DFT results

Compound; Space group; System; Method; Remark; Result
interstitial H near the interface of SiO2 on the polar faces of 4H-SiC; -; 1.6 Å into the amorphous SiO2 from interface 1, the Si face, (0001), of 4H-SiC against SiO2, bonded to 1 O at charge +1, bonded to 1 Si at charge -1, Fermi level at the VBM of 4H-SiC, against H2 molecules; r2SCAN meta-GGA; "one site in one model; not checked against measurements"; defect formation energy in charge state +1 -0.50 eV
bare C54-phase TiSi2(001); -; "surface Ti atom (bonded to 8 Si, and to Cl of the adsorbate; level with the adsorbate-free surface's top heavy atom; one of 2 alike) beside intact adsorbed SiHCl3, at a coverage of 0.64/nm²"; PBEsol ΔSCF on r2SCAN+rVV10 geometries; "its lab check passed, but had no case like this; the thin slab distorts; the surface is metastable, as it has a lower form; at best metastable, as a reacted form is lower"; binding energy offset of the titanium 2p3/2 photoemission peak from the substrate's own peak 0.47 eV
InGaZnO4 (amorphous, low density, 5.53 g/cm³); -; "O atom (neighbours Zn at 1.98 Å (which has 4 O), Zn at 2.02 Å (4 O), In at 2.17 Å (5 O), In at 2.18 Å (6 O); 2.42 Å from the defect) at interstitial H (charge 0; as H on metal; nearest metals Zn at 1.8 Å, Zn at 1.8 Å, Zn at 3.4 Å, Zn at 3.4 Å and Ga at 3.5 Å)"; HSE06 on r2SCAN geometries; "a learned potential made the glass; this form is never the stable one in HSE06"; "oxygen-17 isotropic hyperfine coupling (HFC) -37.7 MHz; smallest-magnitude principal value of the ¹⁷O hyperfine tensor -23.9 MHz; principal ¹⁷O HFCC (middle in magnitude) -24.1 MHz; largest-magnitude principal value of the ¹⁷O hyperfine tensor -65.2 MHz"
antipolar orthorhombic Hf0.5Zr0.5O2 (space group Pbca) with substitutional germanium at 6.25% of cation sites and charge-uncompensated vacancies at 1.56% of O sites; -; relaxed lattice parameters and positions (zero stress), one Hf15Zr15Ge2O63 SQS, no configurational averaging; r2SCAN+rVV10; not checked against measurements; "smallest pseudocubic lattice constant 5.008 Å; pseudocubic lattice parameter bpc, with apc ≤ bpc ≤ cpc 5.068 Å; longest pseudocubic lattice constant 5.229 Å"
gas-phase dissociation Rh(C5Me5)(CO)2⁻ → Rh(CO)2 + C5Me5⁻; -; -; ωB97M-V//ωB97X-D3(BJ); not checked against measurements; reaction energy for dissociation at 0 K 2.67 eV
Pd2PbBi; Cm; at the r2SCAN equilibrium geometry, lattice constants ordered c < a < b; LAK + Boltzmann transport with a constant mean free path; "the same calculation in r2SCAN missed its lab check; the mean Hall coefficient's sign depends on the scattering that is assumed"; "nH(295 K) from the magnitude of the mean Hall coefficient 8.37 ×10²² cm⁻³; Hall mobility at 295 K divided by the mean free path in nm 0.372 cm2/V·s"
O in place of N in a stack of (001) monoclinic HfO2 between (111) TiN electrodes; -; 3.5 Å into the electrode, measured from interface 1, bonded to 6×Ti, 6.3×10¹³/cm²; HSE06 hybrid DFT; "one site in one model; far spins add noise; not checked against measurements"; E^f at EF of the metal electrode, vs. O2 and N2 molecules -1.54 eV
non-crystalline Si3N4 with 4.3 surface NH2 and 4.3 surface NH per square nanometer; -; "tetrakis(dimethylamido)hafnium adsorbed on a full inhibitor layer of HCOOH (bound by HCOOH + NH2* → CHO2* + NH3; 4.3 per nm²), 1.16 nm² supercell, gas pressure 10 Pa"; transition-state theory on r2SCAN+rVV10; "not checked against measurements; one patch of a glass that a learned potential made; the slab has a lower form; with estimated vibrations"; log10 of the equilibrium site occupancy (fraction of sites) by the intact molecule at 250 °C, neglecting reactions -7.8
Rh adatom (single) on Rh(111), top layer Rh_3Cr in composition; -; -; DFT (PBEsol); "not checked against measurements; the added element's arrangement is assumed"; minimum activation energy for surface diffusion by hopping 0.810 eV
α-cristobalite SiO2(101) with 4.9 F per nm²; -; "etch step (*O)SiF3 + HF(g) + HF(g) → *OH + HF(g) + SiF4(g) (HF breaking the last Si-O back bond, with a second HF as the proton's relay; once the site has reacted with 2 HF), 1.63 nm² cell"; RPBE//r2SCAN+rVV10; "not checked against measurements; a lower adsorbed state, with the proton already passed, may exist"; E_coads (both molecules before reaction, negative when bound) -0.11 eV
α-Ga2O3; R-3c; As interstitial (As_i); r2SCAN with HSE06 band edges; "a lower state may be missing; the guest may have taken a host atom's site"; q_max (stable charge states) 5 e
W(110) (clean surface); -; ordered monolayer of the alcohol C12H26O (R-OH → RO* + ½ H2, R = dodecyl); r2SCAN+rVV10 on rev-vdW-DF2 geometries; "not checked against measurements; a small difference, which magnifies errors"; "ΔE per added molecule (3.54 → 4.04 molecules/nm², ΔE < 0 favorable) -2.2 eV; ΔE per added molecule (4.04 → 4.72 molecules/nm², ΔE < 0 favorable) -2.3 eV"
monoclinic HfO2; P21/c; N interstitial (N_i), overall spin moment 1 μB when the defect charge is -2, 0 μB when it is -3; DD-r2SCAN; "one charge is never the lowest (negative U); the same atoms are lower as another defect; such values missed their lab check"; "lattice relaxation energy in charge state -2, starting from the relaxed structure of charge state -3 1.89 eV; Huang–Rhys factor S for relaxation in charge state -2 from the geometry of charge state -3 82; energy of the effective phonon mode at charge -2, 1D configuration coordinate for the -2/-3 transition 20 meV; lattice relaxation energy in charge state -3, starting from the relaxed structure of charge state -2 1.88 eV; Huang–Rhys factor S for relaxation in charge state -3 from the geometry of charge state -2 77; energy of the effective phonon mode at charge -3, 1D configuration coordinate for the -2/-3 transition 21 meV"
interstitial O near the interface of amorphous Al2O3 on amorphous InGaZnO4; -; 5.3 Å into the amorphous InGaZnO4 from interface 2, bonded to 1 Ga + 1 O + 1 Zn at charge +2, bonded to 1 Ga + 2 In at charge -2; HSE06 hybrid DFT; one site in one model; "total spin magnetization in charge state 0 0.00 μB; shortest bond distance from the O atom, to a neighboring O, charge state 0 1.446 Å; net atomic charge on the O atom from IAO population analysis, charge state 0 -0.45 e"
antipolar orthorhombic Pbca HfO2 with a magnesium cation fraction of 3.12% and a compensating oxygen-vacancy concentration of 1.56% of O sites; -; coherent with the (111) plane of the polar phase at +2% biaxial strain, in its own most stable orientation, one SQS supercell (Hf31MgO63); DFT-LDA; not checked against measurements; "smallest pseudocubic lattice constant 5.004 Å; pseudocubic lattice parameter bpc, with apc ≤ bpc ≤ cpc 5.043 Å; longest pseudocubic lattice constant 5.222 Å"
the aqueous cleavage of the Si-N bond of Si(OH)F2-NHSiH3 (a cluster model of silicon nitride) by F⁻; -; 3 further explicit waters, etchant at 1 mol/L, associative path; PBE0-D3(BJ)/SMD//B3LYP-D4; this method missed its lab check; "Int3 adduct free energy vs. free reactants (25 °C) -0.7 kJ/mol; ΔG(TS4) vs. separated reactants (Si–N cleavage, 25 °C) 11.7 kJ/mol; ΔG of the product complex vs. separated reactants (25 °C) -28.1 kJ/mol"
TS of the addition channel leading to W(OH)2Cl2 in the gas-phase reaction of WO2Cl2 with H2; -; via the spin-singlet route; ωB97X-D3(BJ); -; "breaking H-H bond distance 1.11 Å; Mayer bond-order index for the dissociating H-H bond 0.41; r(H–O) for the bond being formed 1.24 Å"
sphalerite-structure AlN:Sc (45.8 at.% of cations); -; relaxed lattice parameters and positions (zero stress), one Al26Sc22N48 SQS, no configurational averaging; HSE06 on r2SCAN+rVV10 geometries; this method missed its lab check; calculated band-gap energy (counting any defect levels) 3.87 eV
amorphous oxide with a metal composition of In:Ga:Zn = 3:1:2; -; "O atom (bonded to 2 In and 2 Zn; 2.46 Å from the defect) (the lower in coupling of 2 such) at interstitial H (charge -1; as H on metal; nearest metals In at 1.8 Å, Zn at 1.8 Å, In at 2.8 Å, Zn at 2.8 Å and Zn at 3.0 Å)"; LAK on r2SCAN geometries; "such values missed their lab check; a learned potential made the glass; usually not the lowest form at this charge; includes a lasting rearrangement of the glass"; ¹⁷O quadrupolar coupling constant C_Q -1.80 MHz
Cu7Cd4As; Pnnm; at the r2SCAN equilibrium geometry, lattice constants ordered c < a < b; HSE06 + Boltzmann transport with a constant mean free path; not checked against measurements; "transverse ordinary magnetoresistance Δρ/ρ0 (three-axis mean, B × mean free path = 100 T·nm) 5.6 %; transverse ordinary magnetoresistance Δρ/ρ0 (three-axis mean, B × mean free path = 1000 T·nm) 120 %; orbital LMR at B × MFP = 100 T nm (mean of three axes) 2.6 %; orbital LMR at B × MFP = 1000 T nm (mean of three axes) 36 %"
an isolated pair of neutral Ga and Te atoms; -; lowest electronic state found, head-on collision, by centre-of-mass energy; scalar-relativistic ωB97M-V; not checked against measurements; "minimum internuclear distance at a collision energy of 1000 eV 0.648 Å; minimum internuclear distance at a collision energy of 3000 eV 0.4625 Å"
aqueous silicon–hydrogen bond oxidation in the Si(SiH3)3–H cluster model of Si with HO2⁻ as the oxidant; -; stepwise oxidative pathway, 1 M etchant, 3 added explicit waters; ωB97M-V/C-PCM//B3LYP-D4; "this method missed its lab check; probably too high, as this functional overestimates saddles with a long O-O bond"; "Δ‡G at 25 °C (greatest increase from the reactants or any preceding local minimum) 84.9 kJ/mol; log₁₀(k_TST/s⁻¹) per bond (25 °C, [etchant] = 1 M) -2.1"
two-atom system of uncharged Si and Nb in free space; -; most stable electronic state found, E = 0 for the dissociated atoms; scalar-relativistic r2SCAN; not checked against measurements; "E_int at R = 0.5 Å 1119.4 eV; E_int at R = 0.6 Å 629.5 eV; E_int at R = 0.7 Å 386.1 eV; E_int at R = 0.8 Å 250.7 eV; E_int at R = 0.9 Å 165.3 eV; E_int at R = 1 Å 107.2 eV"
CH3CH(CH3)NCH* → CH3CH(CH3)N* + CH* on Al/Ni-terminated NiAl(110); -; -; r2SCAN+rVV10//rev-vdW-DF2; not checked against measurements; surface reaction energy ΔE, each adsorbate in its own cell -0.22 eV